Crystal & Case & Functional & Remark & Isotropic ³¹P hyperfine coupling constant [MHz] & b(³¹P) (A∥ = a + 2b) [MHz] \\
\hline
indium phosphide & V$_{In}$, charge 0, spin 1/2, about Cs symmetry, nucleus: P with 4 In at 2.54 to 2.62 Å, 6.15 Å from the atom with the most spin, mean of 2 alike & r2SCAN on HSE06 geometries & a lower, rearranged state exists; the state is in doubt; the isotropic part lacks core polarization & 154 & 9.17 \\
zinc blende GeSi & (V$_{Si}$ + P$_{Ge}$) complex, an ordered alloy, charge 0, spin 1/2, about Cs symmetry, nucleus: P with 3 Si at 2.30 Å, part of the defect, 3.86 Å from the atom with the most spin & DD-PBE0 on HSE06 geometries & the isotropic part lacks core polarization & 15.1 & 1.91 \\
gallium phosphide & (V$_{P}$ + V$_{Ga}$) complex, charge +1, spin 1/2, about Cs symmetry, nucleus: P with 4 Ga at 2.36 to 2.38 Å, 3.84 Å from the atom with the most spin & DD-PBE0 on HSE06 geometries & the isotropic part lacks core polarization & 27.3 & 16.5 \\